Computed values

r2SCAN+rVV10 gives HfCr4 (P4/nmm) an average volume per atom of 14.8 Å3/atom.
r²SCAN predicts that CsMg(BF4)3 (R-3) has an average volume per atom of 16.2 Å3/atom.
r2SCAN+rVV10 gives LaMg2MnGaP4 (P21/m) an average volume per atom of 18.5 Å3/atom.
r2SCAN+rVV10 predicts that trigonal IrHfSiTe6 (P312, no. 149) has an average volume per atom of 28.3 Å3/atom.